{"compound": "Ti₄AlN₅", "space_group": "No. 12", "method": "DFT (PBE)", "volume per atom [A^3/atom]": 9.4}
{"compound": "ordered Hf₀.₂₅Zr₀.₇₅N", "space_group": "No. 166", "method": "r2SCAN meta-GGA", "remark": "doubtful: it includes the strain energy of another functional's geometry", "E_form [eV per atom]": -1.99}
{"compound": "FeNi₂TeO₆", "space_group": "No. 146", "system": "(0001)-plane biaxial strain: +2%", "method": "r2SCAN meta-GGA", "remark": "not the ground state; doubtful", "DOS within ~0.2 eV of EF [states/eV per atom]": 0.091, "spin polarisation near the Fermi level [%]": -70.31, "maximum local spin moment [Bohr magnetons]": 3.977}
{"compound": "Sr₂ZrTiO₆", "space_group": "No. 225", "method": "DFT (PBE)", "me* [mₑ]": 0.62}
{"compound": "CdAc₄HgGe₂", "space_group": "No. 166", "method": "r2SCAN meta-GGA", "volume per atom [A^3/atom]": 31.4}
{"compound": "LiBiHf₂O₆", "space_group": "No. 121", "method": "DFT (PBE)", "remark": "doubtful", "hole conductivity effective mass (directional harmonic mean) [mₑ]": 1.341}
{"compound": "Ca3P2", "space_group": "P-3m1", "method": "DFT (PBEsol)", "me* [mₑ]": 0.59}
{"compound": "K₃MoI₆", "space_group": "No. 225", "method": "HSE06@PBE", "calculated Eg [eV]": 2.78}